DFT results

According to DFT-r2SCAN, palladium (Pd) (space group Fm-3m) (ε_biax = -1% in the (001) plane) has a near-Fermi-level density of states (DOS, window half-width ≈ 0.2 eV) of 2.027 states/eV per atom, a Fermi-surface average of v_F of 2.945 10⁵ m/s, a strain energy of 1.290 meV/atom and an avg. in-plane stress (+ = tension) of -1.345 GPa.
According to PET-OMat-S (machine-learned potential), Co3AlSnS2 (space group R-3m) has a K_0 of 113 GPa.
According to DFT (LDA), WMoS4 (space group P-6m2) (at 0.5 GPa) has a mean atomic volume of 16.9 A^3/atom.
According to DFT-PBE, MnIrSi (space group Pnma) has a largest atomic spin magnetic moment of 3.390 μ_B. Measurements on it find an ordered moment of 3.8 μB (for Mn, non-collinear cycloidal magnetic structure, neutron scattering).
According to LAK, B2 RuHf (space group Pm-3m) has a near-Fermi-level density of states (DOS, window half-width ≈ 0.2 eV) of 0.145 states/eV per atom.
According to CHGNet 0.3.0 (machine-learned potential), LiCr2InF8 (space group I422) (+2.4% equibiaxial strain in (001), other strain components zero) has a strain energy of 4.655 meV/atom and an avg. in-plane stress (+ = tension) of 2.200 GPa.
According to DFT-PBE, CsCl-type CsH (space group Pm-3m) (+0.75% shear strain between [110] and [001]) has an average nearest-neighbor distance ⟨d_NN⟩ of 3.330 Å, a shortest bond length from Cs to its first coordination sphere of 3.330 Å and a maximum distance from Cs to its first-shell neighbors of 3.353 Å.
At the DFT (LDA) level, HfSn3O8 (space group Pmmm) (remark: doubtful: it includes the strain energy of another functional's geometry) shows a formation energy per atom of -2.35 eV atom⁻¹.
According to DFT-PBEsol, Sn4SSe2Te (space group Pmm2) (-1% biaxial strain in the (001) plane) has a strain energy of 1.976 meV/atom and an avg. in-plane stress (+ = tension) of -1.071 GPa.
At the PET-OMat-S (machine-learned potential) level, NbSi7C8 (space group P3m1) shows a mean atomic volume of 11.0 A^3/atom.
At the DFT (LDA) level, In2Si2O7 (space group C2/m) (+1.5% biaxial strain in the (100) plane) (remark: doubtful) shows a hole effective mass m_h* harmonically averaged over directions of 2.023 m_0.
At the DFT-r2SCAN level, dichromium boride (Cr2B) (space group I4/mcm) shows a formation energy per atom of -0.19 eV atom⁻¹.